With ωB97X-D3(BJ), we obtain for an intermediate of the gas-phase ligand exchange Al(CH3CH(CH3)O)(CH3)2 + BH3 → AlH(CH3CH(CH3)O)(CH3) + BH2CH3 (in the singlet state, with the new bonds and those yet to be cleaved) a Al-C distance (bond that the reaction breaks) of 2.16 Å, a Al-C Mayer bond order (bond that the reaction breaks) of 0.42, a B-H distance (bond that the reaction breaks) of 1.29 Å, a B-H Mayer bond order (bond that the reaction breaks) of 0.53, a Al-H distance (bond that the reaction forms) of 1.73 Å and a Al-H Mayer bond order (bond that the reaction forms) of 0.43.
With ωB97X-D3(BJ), we obtain for the gas-phase ligand exchange Ir(EtCp)(cod) + Al(CH3)3 → Ir(CH3)(cod) + Al(EtCp)(CH3)2 (cod: 1,5-cyclooctadiene) a Al-C distance (new bond in the second product) of 2.25 Å, a Al-C Mayer bond order (new bond in the second product) of 1.87 and a Hirshfeld charge on the Al in the second product of 0.48 e.
Calculations on an intermediate of the gas-phase ligand exchange In(CH3)3 + AlI3 → In(CH3)2I + Al(CH3)I2 (singlet, with both the old and the new bonds, off the path) with ωB97X-D3(BJ) yield a Al-C distance (bond that the reaction forms) of 2.00 Å and a Al-C Mayer bond order (bond that the reaction forms) of 0.92.
With ωB97X-D3(BJ), we obtain for gaseous AlMe(NEt2)⁻ (singlet, anion of: (diethylamido)(methyl)aluminium) a Al-C distance (center to ligand) of 2.054 Å, a Al-N distance of 1.876 Å and a C-Al-N angle of 100 degrees.
With PBE0-D3(BJ), we obtain for gaseous Al(iPr-amd)(C2H5)2 (iPr-amd: N,N'-diisopropylacetamidinate) a Al-C distance (centre to ligand) of 1.972 Å, a Al-N distance (centre to ligand) of 1.941 Å, an intrinsic atomic orbital charge on the central Al of 1.09 e and a Bader charge on the central Al of 2.37 e.
Calculations on gaseous AlMe2(NMe2)⁻ (doublet, anion of: (dimethylamido)dimethylaluminium) with ωB97X-D3(BJ) (remark: the ion is at best metastable) yield a Al-C distance (center to ligand) of 2.004 Å, a Al-N distance of 1.855 Å, a C-Al-C angle of 113 degrees and a C-Al-N angle of 110 degrees.
With PBE0-D3(BJ), we obtain for gaseous AlMe3(NH2Me) a Al-C distance (centre to ligand) of 1.981 Å, a Al-N distance (centre to ligand) of 2.066 Å, an intrinsic atomic orbital charge on the central Al of 1.07 e and a Bader charge on the central Al of 2.35 e.
With ωB97X-D3(BJ), we obtain for the transition state of the gas-phase ligand exchange Al(CH3)2Cl + SiH3N(CH3)2 → Al(N(CH3)2)(CH3)Cl + SiH3CH3 (on the singlet surface) a Al-C distance (breaking bond) of 2.13 Å, a Al-C Mayer bond order (breaking bond) of 0.57, a Si-N distance (breaking bond) of 1.97 Å, a Si-N Mayer bond order (breaking bond) of 0.61, a Al-N distance (forming bond) of 1.88 Å and a Al-N Mayer bond order (forming bond) of 0.69.
With ωB97X-D3(BJ), we obtain for the reactant-side complex (gas-phase ligand exchange, Al(CH3)2Cl + AlI3 → Al(CH3)ClI + Al(CH3)I2) (singlet spin state) a Al-C distance (bond that the reaction breaks) of 1.94 Å, a Al-C Mayer bond order (bond that the reaction breaks) of 1.16, a Al-I distance (bond that the reaction breaks) of 2.58 Å, a Al-I Mayer bond order (bond that the reaction breaks) of 0.79, a Al-I distance (bond that the reaction forms) of 2.67 Å and a Al-I Mayer bond order (bond that the reaction forms) of 0.58.
Calculations on the transition state of the gas-phase ligand exchange Si(CH3)4 + AlCl3 → SiCl(CH3)3 + Al(CH3)Cl2 (singlet path) with ωB97X-D3(BJ) yield a Al-C distance (forming bond) of 2.00 Å and a Al-C Mayer bond order (forming bond) of 0.82.
Calculations on gaseous Al(CF3)3 with PBE0-D3(BJ) yield a Al-C distance (centre to ligand) of 2.020 Å, an intrinsic atomic orbital charge on the central Al of 1.00 e and a Bader charge on the central Al of 2.29 e.
With PBE0-D3(BJ), we obtain for gaseous [AlMe2(OAc)]2 a Al-C distance (centre to ligand) of 1.951 Å, a Al-O distance (centre to ligand) of 1.843 Å, an intrinsic atomic orbital charge on the central Al of 1.22 e, a Bader charge on the central Al of 2.43 e and a distance between the two central atoms of 4.034 Å.